At the DFT-PBEsol level, Y<sub>2</sub>ZrIr<sub>3</sub>(10-10) [P6<sub>3</sub>/mmc] (film thickness 4.9 Å) shows a γ<sub>surf</sub> of 1.98 J/m^2. At the DFT-PBEsol level, the (110) surface of cesium potassium antimonide (CsK<sub>2</sub>Sb) [Fm-3m] (film thickness 6.0 Å) shows a γ<sub>surf</sub> of 0.21 J/m^2.